an independent-particle absorption spectrum (r2SCAN, shifted to HSE06's gap) predicts that chalcopyrite zinc silicon arsenide has a maximum theoretical power conversion efficiency (PCE) of a solar absorber layer 50 nm thick of 8.1 % and a calculated blueshift of the optical absorption onset from the electronic band gap of 0.33 eV.
an independent-particle absorption spectrum (r2SCAN, shifted to HSE06's gap) gives the magnesium zirconium nitride MgZrN2 (I41/amd, no. 141) a maximum theoretical power conversion efficiency (PCE) of a solar absorber layer 50 nm thick of 2.3 % and a calculated blueshift of the optical absorption onset from the electronic band gap of 1.03 eV.
an independent-particle absorption spectrum (r2SCAN, shifted to HSE06's gap) predicts that MgTiN2 (R-3m) has a maximum theoretical power conversion efficiency (PCE) of a solar absorber layer 50 nm thick of 3.1 % and a calculated blueshift of the optical absorption onset from the electronic band gap of 1.28 eV.
an independent-particle absorption spectrum (r2SCAN, shifted to HSE06's gap) gives rhombohedral calcium uranate a maximum theoretical power conversion efficiency (PCE) of a solar absorber layer 50 nm thick of 0.0 % and a calculated blueshift of the optical absorption onset from the electronic band gap of 0.33 eV.
an independent-particle absorption spectrum (r2SCAN, shifted to HSE06's gap) gives chalcopyrite LiInSe2 (I-42d) a maximum theoretical power conversion efficiency (PCE) of a solar absorber layer 50 nm thick of 4.1 % and a calculated blueshift of the optical absorption onset from the electronic band gap of 0.07 eV.